Computed values

At the r2SCAN meta-GGA level, Cl-doped Σ9 (114)[1-10] symmetric tilt grain boundary in bcc W (solute swapped for a W atom 1.6 Å from the plane of the boundary, one per 0.85 nm² of boundary area) (remark: this method missed its lab check) shows an impurity segregation energy with respect to the substitutional position in bulk W (negative = attractive) of -2.52 eV.